{"compound": "Zr5C4N", "space_group": "C2/m", "system": "neutral Zr vacancy (site 1 of 3), 30-atom cell", "method": "r2SCAN meta-GGA", "density of states within about 0.4 eV of the Fermi level [states/eV per atom]": 0.307}
{"compound": "Si₆TaV₂", "space_group": "C222", "method": "GGA-PBEsol", "density of states within about 0.4 eV of the Fermi level [states/eV per atom]": 0.411}
{"compound": "Ba₃Cu₂Si₄", "space_group": "C2/m", "system": "Siᵢ× defect, 27 atoms per supercell", "method": "r2SCAN meta-GGA", "density of states within about 0.4 eV of the Fermi level [states/eV per atom]": 0.401}
{"compound": "Ca₂GaPt₄Si₃", "space_group": "P-4m2", "system": "Hᵢ× defect, 40 atoms per supercell", "method": "r2SCAN+SOC", "density of states within about 0.4 eV of the Fermi level [states/eV per atom]": 0.447}
{"compound": "Ta₂Te₃", "system": "2D slab", "method": "GGA-PBEsol", "density of states within about 0.4 eV of the Fermi level [states/eV per atom]": 0.448}
{"compound": "Ru₃ScSn₂", "space_group": "P-3m1", "method": "GGA-PBEsol", "remark": "doubtful", "density of states within about 0.4 eV of the Fermi level [states/eV per atom]": 0.541}
{"compound": "Ga₂PtRh₃", "space_group": "P2/m", "system": "V(Pt)× defect, 24 atoms per supercell", "method": "r2SCAN+rVV10", "density of states within about 0.4 eV of the Fermi level [states/eV per atom]": 0.704}
{"compound": "Co₂Ti₅", "space_group": "C2/c", "method": "HSE06 hybrid DFT", "remark": "doubtful: the average over energy may be far from the value at the Fermi level itself, and can even change the other way", "density of states within about 0.4 eV of the Fermi level [states/eV per atom]": 0.423}
{"compound": "Bi₂ClEuO₄", "space_group": "P4/mmm", "system": "Br(Cl) defect, 1/4 substitution", "method": "r2SCAN meta-GGA", "density of states within about 0.4 eV of the Fermi level [states/eV per atom]": 0.122, "spin polarisation near the Fermi level [%]": 99.68, "net spin moment of the cell [μB]": 24, "largest spin moment on one atom [μB]": 5.880}
{"compound": "Br₂ITi", "space_group": "Ama2", "method": "r2SCAN+D3(BJ)", "density of states within about 0.4 eV of the Fermi level [states/eV per atom]": 0.949, "spin polarisation near the Fermi level [%]": 22.36, "largest spin moment on one atom [μB]": 0.107}
{"compound": "Co₅Ir₃Ni₂", "space_group": "P3m1", "method": "GGA-PBEsol", "density of states within about 0.4 eV of the Fermi level [states/eV per atom]": 1.210, "spin polarisation near the Fermi level [%]": -28.41, "largest spin moment on one atom [μB]": 1.708}
{"compound": "copper(II) molybdate-III", "system": "C(O) defect (next to 2 Cu and 1 Mo), 1/16 substitution", "method": "GGA-PBEsol", "remark": "not the ground state", "density of states within about 0.4 eV of the Fermi level [states/eV per atom]": 0.283, "spin polarisation near the Fermi level [%]": -7.14, "net spin moment of the cell [μB]": 1.923, "largest spin moment on one atom [μB]": 0.469}